DFT results

crystal	case	functional	remark	result
amorphous In-Ga-Zn oxide (In:Ga:Zn = 2:1:2)	Zn atom (neighbours O at 1.92, 1.95 and 2.08 Å; H at 1.62 Å; nearest metal In at 2.83 Å; 1.62 Å from the defect) at an O vacancy holding one H (charge -1; as H on metal; the missing O was bonded to 3 In and 1 Zn; nearest metals In at 1.8 Å, In at 2.2 Å, Zn at 2.2 Å, In at 2.3 Å and Zn at 3.7 Å)	r2SCAN meta-GGA	such values missed their lab check; a learned potential made the glass; it may ionize in a larger cell; metals trap two of the electrons, and in HSE06 such forms are almost never as stable as charge +1	C_Q (e²qQ/h) of ⁶⁷Zn 27.4 MHz; η$_{Q}$ 0.13
amorphous In-Zn-O with In:Zn = 1:1	Zn atom (bonded to 4 O; 3.29 Å from the defect) at interstitial H (charge +1; as a hydroxyl; nearest metals Zn at 2.5 Å, Zn at 2.5 Å, Zn at 2.5 Å, In at 2.7 Å and In at 2.8 Å)	LAK on r2SCAN geometries	such values missed their lab check; a learned potential made the glass; includes a lasting rearrangement of the glass	C_Q (e²qQ/h) of ⁶⁷Zn 21.1 MHz